| crystal | case | method | remark | result |
|---|---|---|---|---|
| Si-I | $\mathrm{Au_{Si}}$–$\mathrm{N_{Si}}$ pair, charge state -1, Cs symmetry | r²SCAN | - | mean distance from N to 3 Si neighbours (for the defect's N, 64-site cell, one k-point) 1.852 Å; net spin moment 1 μB |
| 4H-SiC | point defect $\mathrm{N_{i}}$, 4H polytype, charge -1, C1 symmetry, local vibrational mode: the 2nd highest of 2 | r²SCAN | may lie within the host's longitudinal optical band | share of the mode's kinetic energy (on a C 1.44 Å from the defect's N) 0.37; share of the mode's kinetic energy (on the defect's N) 0.24; share of the mode's kinetic energy (on a Si 1.64 Å from the defect's N) 0.11; share of the mode's kinetic energy (on a nearby C) 0.09; angle of the motion from the c axis (for the defect's N) 48 degrees |
| gas-phase protolysis Ir(EtCp)(cod) + N2H4 → Ir(NH2NH)(cod) + EtCpH | EtCpH: 1-ethylcyclopentadiene, cod: 1,5-cyclooctadiene | transition-state theory with Eckart tunneling on PW6B95-D3(BJ)//ωB97X-D3(BJ) | the same calculation in ωB97M-V missed its lab check on rates | log10 of the rate constant in cm³ molecule⁻¹ s⁻¹ (100 °C, high-pressure limit) -33.8; log10 of the rate constant in cm³ molecule⁻¹ s⁻¹ (200 °C, high-pressure limit) -29.8; log10 of the rate constant in cm³ molecule⁻¹ s⁻¹ (300 °C, high-pressure limit) -27.1; log10 of the rate constant in cm³ molecule⁻¹ s⁻¹ (400 °C, high-pressure limit) -25.2 |
| single N-for-O substitution in an amorphous InGaZnO$_{4}$ model obtained by cooling at 3 K ps⁻¹ | threefold O site in the pristine host, with Ga at 1.84 Å and In at 2.06 and 2.12 Å | DD-PBE0 | a learned potential made the glass; not checked against measurements, and a related check on crystals missed; one site in one model | transition level below conduction band (+1/-1) 1.43 eV; transition level above valence band (+1/-1) 2.16 eV |